Computed values

formula  symmetry  system  functional  result  lab value
Cr2CN  P4/mmm  under 8 GPa  PBEsol  cell length a 2.834 Å; lattice parameter c 4.024 Å; crystallographic density Dx 6.680 g/cm³; average nearest-neighbor distance ⟨dNN⟩ 2.004 Å; mean bond length between the Cr site and its 6 nearest neighbours 2.007 Å  -
ordered Sn0.5Ge0.5Sb2Se4  Cm  -1.5% (010) biaxial strain  PBEsol  cell length a 12.57 Å; unit cell dimension b 5.689 Å; lattice parameter c 11.29 Å; crystallographic density Dx 5.944 g/cm³; average nearest-neighbor distance ⟨dNN⟩ 2.673 Å; shortest bond length from Sb to its first coordination sphere 2.632 Å  -
ordered Ba0.5Sr0.5RuO3  Amm2  +0.5% (010) biaxial strain  PBEsol  cell length a 7.491 Å; unit cell dimension b 3.235 Å; lattice parameter c 10.35 Å; crystallographic density Dx 6.926 g/cm³; average nearest-neighbor distance ⟨dNN⟩ 2.111 Å; shortest bond length from Ru to its first coordination sphere 1.938 Å  -
InB3N3Sb  Pmm2  under 6 GPa  PBE+D3(BJ)  cell length a 2.641 Å; unit cell dimension b 5.700 Å; lattice parameter c 8.002 Å; crystallographic density Dx 4.287 g/cm³; average nearest-neighbor distance ⟨dNN⟩ 1.587 Å; shortest bond length from In to its first coordination sphere 2.241 Å  -
Li2MgSnGe2  R3m  +1.6% biaxial strain in the (0001) plane  PBE  cell length a 4.572 Å; lattice parameter c 21.90 Å; crystallographic density Dx 3.796 g/cm³; average nearest-neighbor distance ⟨dNN⟩ 2.696 Å; shortest bond length from Sn to its first coordination sphere 2.682 Å; maximum distance from Sn to its first-shell neighbors 3.324 Å  -
EuHgSe2  Pmc21  -  PBE+U  cell length a 4.230 Å; unit cell dimension b 14.72 Å; lattice parameter c 7.481 Å  -
CuPF4  Cmmm  under 12 GPa  PBEsol  cell length a 6.336 Å; unit cell dimension b 6.226 Å; lattice parameter c 3.401 Å; crystallographic density Dx 4.221 g/cm³; average nearest-neighbor distance ⟨dNN⟩ 1.890 Å; mean bond length between the P site and its 6 nearest neighbours 2.002 Å  -
KNaVF6  F-43m  -  PBEsol  cell length a 8.212 Å; crystallographic density Dx 2.723 g/cm³; average nearest-neighbor distance ⟨dNN⟩ 2.012 Å  -
TiTaNb2Co8  R3m  +1.5% biaxial strain in the (0001) plane  r2SCAN  cell length a 4.770 Å; lattice parameter c 22.80 Å; crystallographic density Dx 9.824 g/cm³; average nearest-neighbor distance ⟨dNN⟩ 2.463 Å; shortest bond length from Nb to its first coordination sphere 2.673 Å; maximum distance from Nb to its first-shell neighbors 2.965 Å  -
CaHfAs2  R-3m  -1% (0001) biaxial strain  PBEsol  cell length a 3.849 Å; lattice parameter c 20.34 Å; crystallographic density Dx 7.032 g/cm³; average nearest-neighbor distance ⟨dNN⟩ 2.748 Å; shortest bond length from Ca to its first coordination sphere 2.897 Å; maximum distance from Ca to its first-shell neighbors 2.897 Å  -
GeSiCSn  R3m  -  r2SCAN+rVV10  cell length a 3.082 Å; lattice parameter c 25.39 Å; crystallographic density Dx 5.520 g/cm³; average nearest-neighbor distance ⟨dNN⟩ 2.129 Å  -
ordered W0.75Mo0.25O3  Pmm2  -1.6% (001) biaxial strain  PBE  cell length a 5.262 Å; unit cell dimension b 10.53 Å; lattice parameter c 4.113 Å; crystallographic density Dx 6.117 g/cm³; average nearest-neighbor distance ⟨dNN⟩ 1.816 Å; shortest bond length from W to its first coordination sphere 1.753 Å  -
Eu2CdZn  P4/mmm  at 2 GPa  PBEsol  cell length a 3.652 Å; lattice parameter c 7.457 Å; crystallographic density Dx 8.041 g/cm³; average nearest-neighbor distance ⟨dNN⟩ 3.152 Å; shortest bond length from Cd to its first coordination sphere 3.255 Å; maximum distance from Cd to its first-shell neighbors 3.729 Å  -
KTaO2S  P4/mmm  -  PBE  cell length a 4.039 Å; lattice parameter c 4.953 Å; crystallographic density Dx 5.838 g/cm³; average nearest-neighbor distance ⟨dNN⟩ 2.278 Å; shortest bond length from Ta to its first coordination sphere 2.020 Å; maximum distance from Ta to its first-shell neighbors 2.020 Å  -
Ge2As2Te5  P-3m1  at 0.5 GPa  rev-vdW-DF2  cell length a 4.139 Å; lattice parameter c 16.55 Å; crystallographic density Dx 6.311 g/cm³; average nearest-neighbor distance ⟨dNN⟩ 2.910 Å; shortest bond length from Ge to its first coordination sphere 2.950 Å; maximum distance from Ge to its first-shell neighbors 2.974 Å  Ge2As2Te5 (trigonal, P-3m1) at ambient pressure: a = 4.084, c = 17.01 Å, density 6.3 g/cm³ (X-ray density)
ordered Al0.75In0.25N  P63mc  -  PBEsol  cell length a 6.418 Å; lattice parameter c 5.191 Å; crystallographic density Dx 4.516 g/cm³; average nearest-neighbor distance ⟨dNN⟩ 1.928 Å; shortest bond length from In to its first coordination sphere 2.116 Å; maximum distance from In to its first-shell neighbors 2.174 Å  -